Calculated properties

Formula	Symmetry	Case	measured	Theory	Remark	Result
Cd4 Pb4 S7 Se1	P3m1, #156	-	-	MACE-MPA-0 (machine-learned potential)	-	volume per atom 31.4 Å³/atom
As1 Ga2 In2 Sb3	R-3m, #166	-	-	DFT (r2SCAN)	doubtful	density of states within about 0.2 eV of the Fermi energy 0.547 states/eV per atom
Ba4 Cd1 Sn8 Tl1 Zn6	I-42m, #121	-	-	hybrid DFT (HSE06)	-	volume per atom 27.1 Å³/atom
Mo3 W4	I4/mmm, #139	uniaxial strain ∥ [110]: -1%	-	TASK	doubtful	density of states within about 0.2 eV of the Fermi energy 0.417 states/eV per atom
Cr3 Cs1 K2 Te6	C2/m, #12	ferromagnetic configuration	-	DFT (PBEsol)	-	heat of formation -0.49 eV atom⁻¹
I1 S4 Ti2 Y1	P4/mmm, #123	-	-	DFT (r2SCAN)	-	volume per atom 25.8 Å³/atom
TaNb2Co8Al	R3m	+0.5% uniaxial strain along [0001]	-	MACE-MPA-0 (machine-learned potential)	-	volume per atom 12.5 Å³/atom
AgAlS2 (silver aluminum sulfide)	R3m, #160	-	AgAlS2 (chalcopyrite, I-42d): band gap = 3.13 eV	TASK	-	calculated E_g 3.00 eV
Mn1 Ni15	Pm-3m, #221	-	-	DFT (r2SCAN)	-	crystal density 9.000 g cm⁻³; mean nearest-neighbour distance 2.391 Å; a-axis length 5.567 Å; average of the 8 shortest interatomic distances from the Ni site 2.408 Å
Cu1 Mg1 O2	Cmme, #67	-	-	RPA@r²SCAN	-	heat of formation -1.81 eV atom⁻¹
SrCa2YTe4	P2/m	-	-	BEEF-vdW	-	density of states within about 0.2 eV of the Fermi energy 0.340 states/eV per atom
Ag2 Sb4 Sr3 Zn2	P-3m1, #164	[1-100]–[0001] shear strain: +2.25%	-	PET-OMAD-S (machine-learned potential)	-	strain-induced change in total energy 0.802 meV/atom; shearing stress 0.393 GPa
Cd1 Sn1 Te4 Zn2	I-4, #82	-	-	PBE0	-	calculated minimum direct band gap 2.388 eV; median energy of optical excitations 4.700 eV
Fe1 Mn1 Ni6	P4/mmm, #123	-	-	DFT (r2SCAN)	-	net magnetization 1.34 Bohr magnetons per atom
Be1 Hg1 Te4 Zn2	R3m, #160	-	-	DFT (r2SCAN)	-	heat of formation -0.40 eV atom⁻¹
Cd1 I3	C2, #5	biaxially strained by +1.6% in the (100) plane	-	DD-r²SCANH	-	calculated minimum direct band gap 3.611 eV; median energy of optical excitations 7.374 eV
C4H5N3O2	P1	at 1 GPa	-	r²SCAN+D3(BJ)	-	calculated minimum direct band gap 2.283 eV
Ge4 La2 Li1 Ni1	Amm2, #38	-	-	DFT (PBEsol)	-	volume per atom 19.3 Å³/atom
Cs1 S3 Si1	P-1, #2	-	-	DFT (PBEsol)	-	conduction-band effective mass 0.88 m_0
Ag2S3	Fdd2	-	-	MS1	doubtful: it relaxed to a cell whose proportions differ from the given one's by over 8%	volume per atom 25.2 Å³/atom
Ge3 Ni1 Pt5	Amm2, #38	-	-	DFT (PBEsol)	-	volume per atom 14.7 Å³/atom
Ir2 V1 Zn1	P4/mmm, #123	-	-	DFT (PBEsol)	-	crystal density 15.36 g cm⁻³; mean nearest-neighbour distance 2.609 Å; a-axis length 2.793 Å; length of lattice vector c 6.942 Å; average of the 12 shortest interatomic distances from the V site 2.657 Å
GaAl4N5	I4/m	-3% uniaxial strain along [100]	-	hybrid DFT (HSE06)	-	length of lattice vector c 4.113 Å; crystal density 4.944 g cm⁻³; mean nearest-neighbour distance 1.965 Å; minimum first-shell distance around Al 1.947 Å; distance from Al to its farthest first-shell neighbor 2.057 Å; mean strain normal to the load axis 0.858 %
Al2 O6 Te1	P-31m, #162	biaxially strained by +3% in the (11-20) plane	-	SCAN	-	conduction-band effective mass 0.31 m_0
Li3Y3Pd2PtSi3	Cm	Cm order	-	DFT (PBEsol)	-	heat of formation -0.78 eV atom⁻¹
Mn4 Se2 Sn1 Te3	I-4m2, #119	-	-	mBEEF	-	maximum site-projected spin moment 4.514 Bohr magnetons
Bi2 S4 Sc1	R-3m, #166	-	-	rVV10	without LO-TO splitting	ω_max(Γ) 286 1/cm
Co1 Ir1 Ru4	P3m1, #156	uniaxial [11-20] strain of -2.4%, laterally clamped	-	DFT (PBEsol)	-	mean nearest-neighbour distance 2.563 Å; minimum first-shell distance around Co 2.506 Å; distance from Co to its farthest first-shell neighbor 2.663 Å
F6 In2 Mn1 Zn1	Fm-3m, #225	uniaxial strain ∥ [110]: -1%	-	HSEsol	-	calculated E_g 3.59 eV
MnPd2Pt9	P4/mmm	on the lattice of MnCo2Pt9	-	DFT (r2SCAN)	doubtful	net magnetization 0.37 Bohr magnetons per atom
Cd2 Pb2 S1 Se3	R3m, #160	-	-	SG4	-	hole conductivity effective mass (directional harmonic mean) 0.625 m_0
Zr2MnS4	Fd-3m	spins alternating (001) planes	-	DFT (LDA)	-	net magnetization 0.00 Bohr magnetons per atom